Computed values

[rev-vdW-DF2//r2SCAN+rVV10] hydroxylated α-Al2O3(0001), with 15.3 bridging OH per nm², reaction O-H* + Cu(hfac)(vtms) → O-Cu(vtms)* + Hhfac (first ligand exchange; vtms = vinyltrimethylsilane), 1.37 nm² cell (remark: not checked against measurements): adsorption energy prior to reaction (negative values indicate binding) = -1.30 eV, ΔE_rxn (separated reactants → separated products) = 0.71 eV, reaction energy at the best site found, after byproduct desorption and relative to the separated reactants = 0.43 eV, pre-desorption reaction energy E_rxn (vs. separated reactants) = 0.03 eV, desorption energy E_des of the gaseous product = 0.67 eV
[RPBE//r2SCAN+rVV10] OH-functionalized Si(100)-(2×1) with one OH/H pair on each dimer, identically oriented throughout the row, reaction O-H* + O-InMe2* → (O)2InMe* + CH4 (later ligand exchange; following O-H* + InMe3 → O-InMe2* + CH4; the grafted In is bonded to one O and one OH of the surface), 1.18 nm² supercell (remark: not checked against measurements): reaction energy ΔE with the products at infinite separation = -0.30 eV, E_adsorbed products − E_reactants, before desorption = -0.25 eV, desorption energy E_des of the gaseous product = -0.06 eV
[r²SCAN] m-zirconia, arsenic substitutional on oxygen, on O bonded to 3 Zr at 2.09 Å on average, magnetization 0 μB per cell at charge +3 and 1 μB per cell at charge +2, not the lowest-energy form at charge +3 (remark: it has rearranged away from the named sites; one charge is never the lowest (negative U); this method missed its lab check): triple donor level (+3/+2) above Ev = 2.03 eV, triple donor level (+3/+2) below Ec = 2.12 eV
[DFT-LDA] tetragonal (P42/nmc) HfO2 with Gd on 6.25% of the cation sites and compensating vacancies on 1.56% of the O sites, clamped to the polar phase's (001) plane at -2% biaxial strain, in its own lowest orientation, one quasi-random Hf30Gd2O63 cell (remark: the same calculation in r2SCAN+rVV10 missed its lab check): energy relative to the polar o-phase (Pca2_1) film = 15.9 meV per formula unit
[RPBE ΔSCF on r2SCAN+rVV10 geometries] bare C54-phase TiSi2(001), N atom (bonded to 2 C and Ta, and to Ti of the surface; one of 2 alike) of intact adsorbed Ta(NtBu)(NEt2)3, areal coverage of 0.64 per square nanometer (remark: its lab check passed, but had no case like this; the thin slab distorts; the surface is metastable, as it has a lower form; partly dissociated, with a bond stretched by over 18%; at best metastable, as a reacted form is lower; a bond of the surface opens): EB(N 1s) (EF = 0, calibrated to one experimental line) = 398.15 eV
[r2SCAN+rVV10 on rescaled r2SCAN geometries] orthorhombic iridium monosilicide (Pnma), interstitial iodine atom, I_Si plus the kicked-out Si atom, p_HI = p_H2 = 1 bar, competing compounds not considered (remark: not checked against measurements; the lowest interstitial has a host atom off its site, which may take a high barrier to reach; the small cell strains the interstitial, raising its energy): log₁₀ solubility of I (I/host atomic ratio) at 100 °C = -83.9, log₁₀ solubility of I (I/host atomic ratio) at 400 °C = -48.9, log₁₀ solubility of I (I/host atomic ratio) at 800 °C = -32.5
[HSE] HZO (Pc), yttrium substitutional on hafnium paired with a magnesium substitutional on hafnium, polar orthorhombic phase, Hf and Zr in alternate (001) planes, charge 0, spin 1/2, about C1 symmetry, nucleus: Zr with 7 O at 2.06 to 2.27 Å, 2.1 Å from the atom with the most spin (remark: a lower, rearranged state exists; the isotropic part is numerically unsure by about 3 MHz; the isotropic part lacks core polarization): isotropic component of the ⁹¹Zr hyperfine tensor = 9.09 MHz
[rev-vdW-DF2 on r2SCAN+rVV10 geometries] amorphous Si28B6P4O75 (BPSG, 3 B : 2 P : 14 Si), reaction B-O + CH3OH → B-OCH3 + H-O of one molecule with one B-O bond, local geometry of one site picked for a low-energy final state: 1.35 Å bond from the attacked B (3 O ligands) to the leaving O (bound to 1 B and 1 Si, 155° apart) (remark: the same calculation in r2SCAN+rVV10 missed its lab check on reaction energies; the glass is a bond-switching model; other bonds change too): net reaction energy E_rxn (reference: molecule in vacuum and empty glass matrix, negative values favorable) = -0.77 eV
[r²SCAN] magnesium oxide, rhodium substitutional on magnesium, global-minimum configuration found for each charge state (remark: not checked against measurements): donor level (+1/0) above Ev = 3.05 eV, d(ET − EV)/dp, +1/0 level = 17 meV/GPa, d[EC − ε(+1/0)]/dP = 44 meV/GPa
[ωB97X-D3(BJ)] post-reactive complex for TaH2F3 + AlH3 → TaH3F2 + AlH2F (ligand exchange, gas phase), S = 0: H–Al Mayer BO (additional inter-reactant bond) = 0.44, sum of Hirshfeld charges on the atoms of the first reactant = -0.15 e
[harmonic transition-state theory on r2SCAN+rVV10//rev-vdW-DF2] cleavage of hydrogen from surface-bound SiH2I2, with SiHI2 and H both staying adsorbed, on NbSi2(10-12) terminated by silicon (remark: the same calculation in rev-vdW-DF2 missed its lab check on barriers; the barrier may be far too high, as the top wasn't joined to the reactant; it probably has a faster way to split; no saddle, as the path falls straight to the products; further bonds break past the saddle): log10 of the backward rate constant in site⁻¹ s⁻¹ at 300 °C and unit coverages = 7.7
[optB88-vdW//rev-vdW-DF2] step TaCl5* + Al* → TaCl4* + AlCl* on Al-terminated Al3Ta(110) at a pre-existing Al coverage of 17.2 per nm², surface cell area 1.4 nm² (remark: the same calculation in rev-vdW-DF2 missed its lab check on clean surfaces' barriers; an adsorbed state may be short-lived): ETS − EIS, with the reactants adsorbed separately as the initial state = 0.09 eV